Calculated properties

crystal & system & method & E_vac − E_F [eV] \\
\hline
HfSTe & neutral missing tellurium atom (VTe) in a sheet, supercell of 36 atoms at an in-plane biaxial strain of +2.4% & PW91 & 4.56 \\